Au1 Lu1 O2 in No. 194 was studied in LDA, where its mean electron effective mass equals 0.43 m_e.